{"formula": "monoclinic lithium metavanadate (LiVO3)", "sg": "P2_1/c, no. 14", "xc": "r2SCAN", "remark": "without LO-TO splitting", "highest zone-center phonon [cm-1]": 1037}